First-principles data

MnPt2Ni9 [P-3m1, No. 164] / LDA (VWN) (remark: doubtful: it includes the strain energy of another functional's geometry) / MnNi3–PtNi3 mixing energy (Pm-3m endmembers as reference) 11.95 meV per atom
CaScAu2Ga2 [P-3m1, No. 164], on the lattice of SrScAu2Ga2 / HSE06 hybrid DFT / DOS within ~0.2 eV of EF 0.365 states/eV per atom
HgSn4Se5 [I4/m] / PET-MAD-S 1.6 (machine-learned potential) / elastic tensor component C44 16.81 GPa / Hill-averaged Poisson ratio 0.354 / polycrystalline longitudinal sound velocity 3.341 km/s / polycrystalline transverse sound velocity 1.589 km/s / Debye characteristic temperature from elastic data 178.6 K
ZrV2S2Se4 [C2, No. 5] / rVV10 / crystal density 4.883 g cm⁻³ / mean nearest-neighbour (NN) spacing 2.474 Å / unit-cell edge length a 6.053 Å / b lattice parameter 10.75 Å / lattice parameter c 5.991 Å / angle between the a and c axes of the conventional cell 90.69 degrees
Li2AgPS4 [I-42m, No. 121] / HSE06 hybrid DFT / calculated smallest direct gap 3.788 eV / harmonic mean of the directional hole effective masses 1.015 m₀
TaRuNiAl [P4mm, No. 99] / DFT-LDA (remark: doubtful: it includes the strain energy of another functional's geometry) / formation energy from the elements -0.44 eV atom⁻¹
beta-molybdenum disilicide [P6_222, No. 180] / HSE06 hybrid DFT / calculated band gap 0.56 eV
ZrTiPt [P4/nmm, No. 129] / HSE06 hybrid DFT / K0 159 GPa
Zn5MgS6 [C2/m] / r2SCAN meta-GGA (remark: without LO-TO splitting) / ω_max(Γ) 310 cm-1
Co2SbAsTe2 [P21] / SOGGA11-X / calculated band gap 2.57 eV
Sc3Ti3In2 [Amm2, No. 38] / PET-OMat-S (machine-learned potential) / average volume per atom 20.6 Å³/atom
MgZnO2 [R3m], +1.2% biaxial strain in the (10-10) plane / evGW0@r²SCAN / calculated band gap 3.95 eV [measured: Mg0.5Zn0.5O (alloy): band gap 4.5 eV (film, metastable solid solution)]